Calculated properties

Na$_{3}$(SeO$_{4}$)F [P$\bar{4}$3m, No. 215]; r2SCAN, of the electrons alone, at long wavelengths; refraction index 1.508; linear birefringence 0.000
Na$_{2}$HfF$_{6}$ (sodium hexafluorohafnate) [P2$_{1}$/c, No. 14]; r2SCAN, of the electrons alone, at long wavelengths; refraction index 1.449; linear birefringence 0.036
SrVO$_{2}$N [P4mm, No. 99]; r2SCAN, of the electrons alone, at long wavelengths; refraction index 2.418; linear birefringence 0.261
northupite (Na$_{3}$Mg(CO$_{3}$)$_{2}$Cl); r2SCAN, of the electrons alone, at long wavelengths; refraction index 1.513; linear birefringence 0.000 [expt.: refractive index 1.518 (northupite, Tl line)]
Rb$_{2}$NaZn$_{3}$P$_{3}$ [P$\bar{6}$2m, No. 189]; r2SCAN, of the electrons alone; refraction index 2.669; linear birefringence 0.820
NaC4N3 [P6322]; r2SCAN, of the electrons alone, at long wavelengths; refraction index 1.588; linear birefringence 0.280
CuScSe$_{2}$ [P3m1, No. 156]; r2SCAN, of the electrons alone, at long wavelengths; refraction index 3.251; linear birefringence 0.083
Ho$_{2}$ZnTiO$_{6}$ [P2$_{1}$/c, No. 14]; PBEsol, of the electrons alone, at long wavelengths; refraction index 2.327; linear birefringence 0.057
zabuyelite (Li2CO3) [C2/c]; r2SCAN, of the electrons alone, at long wavelengths; refraction index 1.528; linear birefringence 0.142 [expt.: refractive index 1.43 (monoclinic, at 589 nm, lower of two listed values)]
ScTaO4 [I41md]; r2SCAN, of the electrons alone, at long wavelengths; refraction index 2.186; linear birefringence 0.079
alpha-quartz silicon dioxide; r2SCAN, of the electrons alone, at long wavelengths; refraction index 1.543; linear birefringence 0.009 [expt.: refractive index 1.55 (quartz, rounded), size of the birefringence 0.009 (quartz, amethyst quartz)]
BaSiN$_{2}$ [Cmce, No. 64]; LDA, of the electrons alone, at long wavelengths; refraction index 2.323; linear birefringence 0.063
TiOF2 [C2]; r2SCAN, of the electrons alone, at long wavelengths; refraction index 1.915; linear birefringence 0.472
Cs$_{2}$BiReO$_{6}$ [R3m, No. 160]; r2SCAN, of the electrons alone, at long wavelengths; refraction index 1.767; linear birefringence 0.064
Ag$_{2}$PbSnTe$_{3}$ [Pnma, No. 62]; r2SCAN, of the electrons alone, at long wavelengths; refraction index 4.601; linear birefringence 0.902
NaAl5Ti2O12 [Pbam]; r2SCAN, of the electrons alone, at long wavelengths; refraction index 1.899; linear birefringence 0.190
K$_{3}$Sc$_{2}$V$_{3}$O$_{12}$ [Ia$\bar{3}$d, No. 230]; r2SCAN, of the electrons alone, at long wavelengths; refraction index 1.942; linear birefringence 0.000
K$_{2}$SiO$_{3}$ (potassium metasilicate) [Cmcm, No. 63]; r2SCAN, of the electrons alone; refraction index 1.547; linear birefringence 0.020 [expt.: K2SiO3 (phase not stated): refractive index 1.52 (at 589 nm, least principal value, 298 K)]
LiZnSb [F-43m]; r2SCAN, of the electrons alone, at long wavelengths; refraction index 3.850; linear birefringence 0.000
KBH$_{4}$ (potassium tetrahydroborate) [P6$_{3}$mc, No. 186]; r2SCAN, of the electrons alone, at long wavelengths; refraction index 1.443; linear birefringence 0.016 [expt.: KBH4 (cubic, Fm-3m): refractive index 1.494 (at 589 nm, 298 K)]
Ba$_{2}$ZnMoO$_{6}$ [Fm$\bar{3}$m, No. 225]; r2SCAN, of the electrons alone, at long wavelengths; refraction index 2.219; linear birefringence 0.000
K$_{2}$Na$_{3}$(CN$_{2}$)$_{2}$(N$_{3}$) [C2/m, No. 12]; r2SCAN, of the electrons alone, at long wavelengths; refraction index 1.646; linear birefringence 0.155
Cs$_{2}$Li$_{2}$ZrTe$_{4}$ [C2/m, No. 12]; r2SCAN, of the electrons alone, at long wavelengths; refraction index 2.632; linear birefringence 0.681
Zn(HCO$_{2}$)$_{2}$ [Imm2, No. 44]; r2SCAN, of the electrons alone, at long wavelengths; refraction index 1.626; linear birefringence 0.245